| formula | space group | case | functional | remark | substitutional energy [eV] |
|---|---|---|---|---|---|
| CdHg3STe3 | Amm2 | Ag substituting for Cd, 1 in 4 | HSE06 | - | 1.33 |
| VWMoMn | No. 216 | Sb replacing vanadium (Sb(V)), 1 out of 8 | WC | doubtful: it includes the strain energy of another functional's geometry | 2.54 |